First-principles data

| formula | symmetry | case | functional | remark | CBM depth below vacuum [eV] | lab value |
|---|---|---|---|---|---|---|
| GeCSi4 | P-1, #2 | (110) slab, 9.2 Å thick film | r2SCAN meta-GGA | - | 4.87 | - |
| ScAlO3 | R3c, #161 | (11-20) slab, 7.7 Å thick film | DFT-LDA | - | 3.28 | - |
| Pb4SnSe5 | R-3m | (11-20) surface, 8.6 Å film | PBEsol0 | - | 3.26 | - |
| Cd5HgS6 | Cm | (010) surface, 6.3 Å film | r2SCAN meta-GGA | - | 4.07 | - |
| ZrTiSnSe6 | - | 2D sheet | DFT (PBEsol) | - | 5.39 | - |
| Cd3Se2Te | P63mc, #186 | (10-10) slab, 7.6 Å thick film | PBE+D3(BJ) | - | 4.23 | - |
| Cs2S3 | Cmc21, #36 | (100) slab, 7.8 Å thick film | DFT (PBE) | - | 2.43 | - |
| KLaHf2O6 | Imm2, #44 | (100) slab, 11.7 Å thick film | DFT (PBE) | - | 2.16 | - |
| WS2 | - | 2D sheet | DFT (PBEsol) | - | 3.94 | - |
| MgPbSSe | R3m | (11-20) surface, 4.0 Å film | HSE06@PBE | - | 2.63 | - |
| SnSSe | P63mc | sheet, 2 layers | r²SCAN+D3(BJ) | doubtful | 5.54 | - |
| SnPt2S2Se4 | C2, #5 | 2D sheet, 2L | DFT-LDA | - | 4.76 | - |
| InTe | P63/mmc, #194 | 2D sheet, 3L | PBE+D3(BJ) | - | 4.21 | - |
| B1 LiH | - | (001) slab, 22.1 Å thick film | rSCAN | - | 1.56 | - |
| Al5PAs3Sb | R3m | (11-20) surface, 6.0 Å film | DFT-LDA | - | 5.27 | - |
| beta-Ge3N4 | P63/m | (0001) surface, 6.2 Å film | HSE06@PBE | - | 4.92 | - |
| PbSe | Cmcm, #63 | 2D sheet, 3L | DFT (PBE) | - | 3.46 | PbSe (Fm-3m): electron affinity 4.2 eV |
| CuPt-ordered InGaAs2 | - | (11-20) slab, 8.4 Å thick film | HSEsol | - | 3.87 | - |
| alpha-PbO2-type SnO2 | Pbcn, #60 | (100) slab, 9.6 Å thick film | DFT (PBEsol) | - | 6.88 | SnO2 (P42/mnm): electron affinity 4.8 eV |
| BiSbSTe2 | R3m, #160 | 2D sheet, 3L | PBE+D3(BJ) | doubtful | 4.04 | - |
| TlNaF2 | R-3m, #166 | (11-20) slab, 7.0 Å thick film | HSE06@PBE | - | 2.03 | - |
| fluorite CdF2 | Fm-3m | (110) surface, 7.5 Å film | optB86b-vdW | - | 4.43 | CdF2 (fluorite, Fm-3m): electron affinity 4 eV (single crystal, photoemission yield) |
| In2SeS | R3m, #160 | 2D sheet, 2L | r²SCAN+rVV10 | doubtful | 4.72 | - |
| 2H-CuInO2 | - | (11-20) slab, 5.0 Å thick film | LDA+U | - | 4.78 | - |